Calculated properties

ZnTaNi2 (P4/mmm) was studied in mBEEF, where its density of states within about 0.2 eV of the Fermi level equals 0.575 states/eV per atom.
Within SOGGA, ZrVCu2Pb4 (P4mm) is found to have a density of states within about 0.2 eV of the Fermi level of 0.654 states/eV per atom, a spin polarisation near the Fermi level of 22.22 % and a largest spin moment on one atom of 2.246 μB.
Within DFT-PBEsol, Hf2CoRh (P4/mmm) is found to have a density of states within about 0.2 eV of the Fermi level of 0.953 states/eV per atom and a mean Fermi velocity of 4.030 10⁵ m/s.
Co4Ni4N (I4/mmm) was studied in rev-vdW-DF2, where its density of states within about 0.2 eV of the Fermi level equals 1.453 states/eV per atom, its spin polarisation near the Fermi level equals -60.84 % and its largest spin moment on one atom equals 1.183 μB.
Zr2W2N3 (C2/m) (uniaxially strained by +1.6% along [100], zero transverse strain) was studied in DFT-HSE06, where its density of states within about 0.2 eV of the Fermi level equals 0.194 states/eV per atom, its energy relative to the unstrained cell equals 4.230 meV/atom and its uniaxial stress, positive in tension equals 6.952 GPa.
In experiments on unstrained La2NiO4 (phase not stated), the ordered moment is 1.68 μB (for Ni, neutron diffraction). Within DFT-PBEsol, K2NiF4-type La2NiO4 ([100]–[001] shear strain: +5.4%) (remark: not the ground state) is found to have a density of states within about 0.2 eV of the Fermi level of 0.262 states/eV per atom, a spin polarisation near the Fermi level of -58.17 % and a largest spin moment on one atom of 0.362 μB.
Ni5Ge (Cmmm) was studied in DFT-PBEsol, where its density of states within about 0.2 eV of the Fermi level equals 1.222 states/eV per atom, its spin polarisation near the Fermi level equals -31.10 % and its largest spin moment on one atom equals 0.213 μB.
Within DFT-PBEsol, Co2CuIn2 (I4/mmm) (+2.4% [100] uniaxial strain) is found to have a density of states within about 0.2 eV of the Fermi level of 0.865 states/eV per atom, a spin polarisation near the Fermi level of -62.08 %, a largest spin moment on one atom of 1.485 μB, an energy relative to the unstrained cell of 0.705 meV/atom and a uniaxial stress, positive in tension of 0.654 GPa.
Experiment gives Fe3Ga (Fm-3m) an ordered moment of 2.18 μB (for Fe, 298 K, site D). Within WC, D03 Fe3Ga (Fm-3m) is found to have a density of states within about 0.2 eV of the Fermi level of 0.856 states/eV per atom, a mean Fermi velocity of 2.519 10⁵ m/s, a spin polarisation near the Fermi level of -38.02 % and a largest spin moment on one atom of 2.357 μB.
MgTaCo2 (Fm-3m) was studied in SCAN, where its density of states within about 0.2 eV of the Fermi level equals 0.360 states/eV per atom, its mean Fermi velocity equals 4.623 10⁵ m/s, its spin polarisation near the Fermi level equals 79.59 % and its largest spin moment on one atom equals 0.867 μB.
Tl4Bi3Sb (I4/mmm) was studied in DFT (LDA), where its density of states within about 0.2 eV of the Fermi level equals 0.469 states/eV per atom.
Within DFT-HSE06, MnRhPdGa (F-43m) is found to have a density of states within about 0.2 eV of the Fermi level of 0.241 states/eV per atom, a spin polarisation near the Fermi level of 39.25 % and a largest spin moment on one atom of 4.245 μB.
ReIr3 (P63/mmc) was studied in DFT-HSE06 (remark: doubtful), where its density of states within about 0.2 eV of the Fermi level equals 0.548 states/eV per atom.
Ta3NbRu3Co (Amm2) ([100]–[001] shear strain: +4.5%) was studied in AM05 (remark: doubtful: the average over energy may be far from the value at the Fermi level itself, and can even change the other way), where its density of states within about 0.2 eV of the Fermi level equals 0.885 states/eV per atom.
PdRu5Ge3 (Amm2) (on the lattice of PdPt5Ge3) was studied in DFT (LDA), where its density of states within about 0.2 eV of the Fermi level equals 1.287 states/eV per atom and its largest spin moment on one atom equals 0.002 μB.
Within LAK, PdPbI6 (R-3m) (+1.5% biaxial strain in the (0001) plane) (remark: doubtful: the average over energy may be far from the value at the Fermi level itself, and can even change the other way) is found to have a density of states within about 0.2 eV of the Fermi level of 0.326 states/eV per atom.
Within DFT-HSE06, Ba3Mg3In2Ga (P-62m) (biaxial ε_∥ = +2%, (11-20) plane) is found to have a density of states within about 0.2 eV of the Fermi level of 0.772 states/eV per atom, an energy relative to the unstrained cell of 3.309 meV/atom and a mean in-plane stress, positive in tension of 0.828 GPa.
FeIr4Zn2Sn (P4/mmm) was studied in DFT-PBEsol, where its density of states within about 0.2 eV of the Fermi level equals 0.225 states/eV per atom, its spin polarisation near the Fermi level equals 27.18 %, its largest spin moment on one atom equals 3.171 μB, its magnetocrystalline anisotropy (positive for an easy axis) equals -0.770 meV/atom, its magnetocrystalline anisotropy per volume (positive for an easy axis) equals -8.699 MJ/m³ and its orbital moment of the most magnetic element equals 0.084 μB.
Ga4As3Sb (R3m) (same cell size and shape as In4As3Sb) was studied in DFT-PBEsol, where its density of states within about 0.2 eV of the Fermi level equals 0.063 states/eV per atom.
Within DFT-r2SCAN, TiCo7 (P-6m2) (remark: doubtful) is found to have a density of states within about 0.2 eV of the Fermi level of 0.893 states/eV per atom, a spin polarisation near the Fermi level of -69.71 %, a shear modulus (Hill average) of 31.03 GPa, a Young's modulus (Hill average) of 88.62 GPa, an elastic constant C11 of 258.9 GPa and an elastic constant C12 of 247.2 GPa.
CaAuZn2Ge (I4mm) was studied in DFT-r2SCAN, where its density of states within about 0.2 eV of the Fermi level equals 0.299 states/eV per atom, its shear modulus (Hill average) equals 31.73 GPa, its Young's modulus (Hill average) equals 83.92 GPa, its elastic constant C11 equals 132.4 GPa, its elastic constant C12 equals 28.38 GPa and its elastic constant C13 equals 65.00 GPa.
Within DFT-PBEsol, TiAl7 (Fm-3m) is found to have a density of states within about 0.2 eV of the Fermi level of 0.655 states/eV per atom, a shear modulus (Hill average) of 36.96 GPa, a Young's modulus (Hill average) of 98.21 GPa, an elastic constant C11 of 139.0 GPa, an elastic constant C12 of 73.70 GPa and an elastic constant C44 of 40.14 GPa.
Ir2Rh3Ag (P3m1) was studied in WC, where its density of states within about 0.2 eV of the Fermi level equals 1.224 states/eV per atom.
Within TM, Au3Cu2 (R-3m) (same cell size and shape as Pd3Cu2) (remark: doubtful: the cell isn't fully relaxed) is found to have a density of states within about 0.2 eV of the Fermi level of 0.281 states/eV per atom.
V2GaB (P63/mmc) (same cell size and shape as V2GaC) was studied in DFT-r2SCAN, where its density of states within about 0.2 eV of the Fermi level equals 0.311 states/eV per atom.
Within DFT-HSE06, ZrNi6Zn (P-6m2) is found to have a density of states within about 0.2 eV of the Fermi level of 0.250 states/eV per atom, a spin polarisation near the Fermi level of -1.28 % and a largest spin moment on one atom of 0.390 μB.
Y3Pd2Cd (P4/mmm) was studied in DFT-HSE06, where its density of states within about 0.2 eV of the Fermi level equals 0.674 states/eV per atom.
Within rev-vdW-DF2, NbSiSe (P4/nmm) (+1.6% biaxial strain in (001), no Poisson relaxation) is found to have a density of states within about 0.2 eV of the Fermi level of 0.450 states/eV per atom, an energy relative to the unstrained cell of 7.694 meV/atom and a mean in-plane stress, positive in tension of 4.245 GPa.
Within AM05, BaYCu2Sn2 (P-3m1) is found to have a density of states within about 0.2 eV of the Fermi level of 0.452 states/eV per atom.
Within DFT-r2SCAN, In3AlAs4 (Cmmm) is found to have a density of states within about 0.2 eV of the Fermi level of 0.501 states/eV per atom.
Within DFT-HSE06, Hf2ZnAl (Pmmm) is found to have a density of states within about 0.2 eV of the Fermi level of 0.576 states/eV per atom, a mean Fermi velocity of 3.654 10⁵ m/s, a shear modulus (Hill average) of 50.43 GPa, a Young's modulus (Hill average) of 131.3 GPa, a Poisson's ratio (Hill average) of 0.302 and a longitudinal speed of sound in a polycrystal of 4.197 km/s.
FeCo3Au3 (R3m) was studied in MS-B86bl, where its density of states within about 0.2 eV of the Fermi level equals 0.713 states/eV per atom, its spin polarisation near the Fermi level equals -61.78 % and its largest spin moment on one atom equals 2.944 μB.